First-principles data

1. RbHfBr3 (P63/mmc): rev-vdW-DF2 density of states N(E) averaged over approximately EF ± 0.2 eV 0.508 states/eV per atom
2. monoclinic Hg₂MgS₆Zn₃ (Cm): GGA-PBEsol mean distance d_avg of the 4 nearest atoms from the S site 2.419 Å
3. tetragonal CaPb₂Te₃ (I4/mmm): DFT-LDA electron effective mass m* 0.14 mₑ
4. rhombohedral BrCl₂Rb (R-3m), ε_biax = -2% in the (0001) plane: r2SCAN meta-GGA calculated minimum direct energy gap 2.844 eV
5. rhombohedral CoIr₄Pt₃Sr₈ (R3m): HSE06 hybrid DFT density of states N(E) averaged over approximately EF ± 0.4 eV 0.396 states/eV per atom, near-EF spin polarization -11.25 %, maximum local spin moment 2.071 μ_B
6. tetragonal CuRu₂Ti₃ (P4/mmm), +1.6% axial strain in the [001] direction: SG4 density of states N(E) averaged over approximately EF ± 0.2 eV 0.694 states/eV per atom, strain energy 1.692 meV/atom, σ (uniaxial, tension positive) 2.695 GPa
7. monoclinic Ag₂Cl₈Hg₂Pd (C2/m): r2SCAN meta-GGA electron effective mass m* 1.71 mₑ
8. tetragonal Cu₂DySi₂ (I4/mmm), +2% axial strain in the [001] direction: GGA-PBEsol average lateral strain -0.702 %
9. monoclinic O₇SrTi₃ (P2₁/m), uniaxial [100] strain of +2%, laterally clamped: HSE06 hybrid DFT calculated band gap 4.03 eV
10. tetragonal Ca₂ClFeO₃ (P4/nmm), ε_biax = -1% in the (001) plane: r2SCAN meta-GGA net magnetic moment μ 0.67 Bohr magnetons per atom
11. WCo2 (C2/m), at 12 GPa: r2SCAN meta-GGA a-axis lattice constant 7.993 Å, lattice parameter b 3.543 Å, length of lattice vector c 5.080 Å, mass density 14.59 g/cm³, average nearest-neighbor distance 2.462 Å, distance from tungsten to the closest atom in its first coordination shell 2.439 Å
12. Rb2CaMgSb2 (P-4m2), on the lattice of Rb2CaMgBi2: DFT-LDA (remark: doubtful) harmonic mean of the directional hole effective masses 0.825 mₑ
13. monoclinic GaO₄Sb (C2/m): r2SCAN meta-GGA electron effective mass m* 0.25 mₑ
14. rhombohedral FeLa₂LiO₆ (R-3), ε_biax = -3% in the (11-20) plane: r2SCAN meta-GGA (remark: not the ground state; doubtful: two programs disagree under PBEsol) calculated band gap 0.99 eV
15. HfPt2S2Se4 (P-3m1), on the lattice of TiPt2S2Se4: N12-SX calculated minimum direct energy gap 1.198 eV
16. hexagonal ordered TiTe₀.₅Se₀.₅ (P-6m2): HSE06 hybrid DFT calculated band gap 0.00 eV
17. rhombohedral CdPb₂SnTe₄ (R3m), at a pressure of 0.5 GPa: HSE06 hybrid DFT a-axis lattice constant 4.493 Å, length of lattice vector c 43.71 Å, mass density 7.536 g/cm³, average nearest-neighbor distance 3.136 Å, distance from tin to the closest atom in its first coordination shell 3.143 Å, maximum first-shell Sn–neighbour separation r_max 3.175 Å
18. orthorhombic CoNi₆Pd (Pmm2): MACE-MPA-0 (machine-learned potential) isotropic shear modulus μ (Hill approximation) 81.52 GPa, VRH-averaged elastic modulus E 215.4 GPa, isotropic Poisson ratio (VRH) 0.321, isotropic aggregate VP 5.768 km/s, polycrystalline shear wave velocity 2.960 km/s, Debye temperature from elastic constants 436.7 K
19. Cs2CdClI3 (Immm): GGA-PBEsol cell volume per atom 42.1 Å3/atom
20. cubic Ba₂O₆SnTi (Fm-3m): r2SCAN+rVV10 (remark: doubtful) harmonic mean of the directional hole effective masses 1.135 mₑ
21. NbCr3Al2C2 (P3m1): PET-OMat-S (machine-learned potential) (remark: without LO-TO splitting) top zone-centre optical mode 639 cm⁻¹
22. triclinic C₇H₇IO₄ (P-1): PBEsol+D3 (remark: doubtful: it includes the strain energy of another functional's geometry) ΔEf -0.48 eV/atom
23. Mg2C (Fm-3m): PBEsol+D3(BJ) calculated band gap 0.69 eV
24. monoclinic AlIn₂P₃ (C2/m), ε_biax = +1.5% in the (001) plane: DFT-LDA density of states N(E) averaged over approximately EF ± 0.2 eV 0.326 states/eV per atom